Calculations on Al(C2H5)3 adsorbed on the Cl-precovered (6.9 nm⁻²), Al/Sc-terminated Al3Sc(111) surface (1.16 nm² cell) with r2SCAN+rVV10//rev-vdW-DF2 (remark: the same calculation in rev-vdW-DF2 missed its lab check on clean surfaces) yield a surface binding energy of the adsorbate, Eb (negative if bound) of -0.83 eV.